Calculated properties

optB88-vdW//rev-vdW-DF2 gives adsorbed cyclo[CH2CH2CH2CH2CH2] on the Si-terminated TaSi2(10-12) surface (remark: the same calculation in rev-vdW-DF2 missed its lab check) a ΔE_ads (negative for stable adsorption) of -0.53 eV and an E_f (vs. CH4(g), H2(g)) of 2.95 eV.